1. Ga$_6$LiSi in Cmc2$_1$: AMSET without the carriers' screening of phonons (r2SCAN's bands fitted to HSE06's, with spin-orbit coupling) fraction of hole scattering due to polar phonons in the pure crystal at 900 K 91 %, p-type power factor anisotropy at 900 K (AMSET, best-axis peak over worst-axis value at the same doping) 8.2, p-type PF_max (AMSET, best axis, 900 K) 59.7 μW/(cm K²), AMSET-predicted p-type electrical conductivity at a carrier density of 10¹⁹ cm⁻³ and T = 900 K 64 S/cm, hole drift mobility μ computed using AMSET at a carrier density of 10¹⁹ cm⁻³ and 900 K 40 cm2/V·s